Formula, Space group, Case, Method, Result
tetragonal MgAg2SnSe4, P-42m, under uniaxial strain of -3% in the [001] direction, r2SCAN meta-GGA, computed direct band gap 0.385 eV
trigonal GaGeO3, P-31m, -, PET-OMat-S (machine-learned potential), bulk elastic modulus 112 GPa